| compound | symmetry | case | experimental value | theory | remark | result |
|---|---|---|---|---|---|---|
| (110)-oriented Zr3Ni surface | Cmcm | 12.3 Å slab | - | SevenNet-0 (machine-learned potential) | - | surface energy per unit area 1.8 J/m2 |
| LaNiZn | P-62m | - | - | DFT (r2SCAN) | - | E_form -0.4 eV per atom |
| Pd2Cu2In | C2/m | - | - | DFT (PBEsol) | - | D(E) averaged from about 0.4 eV below to about 0.4 eV above EF 0.368 states/eV per atom |
| tistarite (Ti2O3) | - | (11-20) face, 10.1 Å slab | bulk Ti2O3 (R-3c): band gap 0.1 eV | hybrid DFT (HSE06) | - | computed bandgap energy 0.8 eV |
| Hf4SSe6Te | P3m1 | neutral vacant Se site (site 5 of 6), cell size N_atoms = 36 | - | HSE06+D3(BJ) | - | D(E) averaged from about 0.4 eV below to about 0.4 eV above EF 0.265 states/eV per atom |
| SrSnS2 | P21/m | - | - | DFT (r2SCAN) | - | bulk elastic modulus 43 GPa |
| (100)-oriented Ti2TaW2Mo4 surface | C2/m | 19.1 Å slab | - | EAM (force field) | - | surface energy per unit area 2.2 J/m2 |
| Ba2Pt3 | C2/c | - | - | r²SCAN+SOC | - | D(E) averaged from about 0.4 eV below to about 0.4 eV above EF 0.355 states/eV per atom |
| K2VCl3F | Immm | - | - | DFT (r2SCAN) | not the ground state; doubtful | electron effective mass 0.97 m_e |
| Ba6GaSb2 | P31m | neutral B in an interstitial position, cell size N_atoms = 27 | - | DFT (r2SCAN) | - | greatest distance moved by any host atom 0.388 Å |
| (11-20)-oriented Hf4AlC2Se surface | P-6m2 | 5.0 Å slab | - | DFT (PBEsol) | - | workfunction 3.7 eV |
| SnC2N4 | Pn-3m | - | - | PET-MAD-S 1.6 (machine-learned potential) | - | highest Γ-point phonon frequency of the simulation cell 2340 cm^-1 |
| Zn6S3Se2Te | C222 | neutral vacant Se site, 24-atom cell, μi = μi(pure element) | - | SevenNet-l3i5+D3(BJ) (machine-learned potential) | - | ΔEf 3.7 eV |
| α-Mg2GeO4 | - | - | - | OFR2 | doubtful: it includes the strain energy of another functional's geometry | E_form -2.4 eV per atom |
| ZrTi3Pt4Si4 | Pm | neutral vacant Pt site (site 3 of 4), 24-atom cell, μi = μi(pure element) | - | hybrid DFT (HSE06) | doubtful: it includes the strain energy of another functional's geometry | ΔEf 3.5 eV |
| Ba2F5 | Ibam | - | - | PET-MAD-S 1.6 (machine-learned potential) | - | shear modulus (VRH average) 21.04 GPa; polycrystalline Young's modulus (Hill) 56.10 GPa; isotropic Poisson ratio (VRH) 0.333 |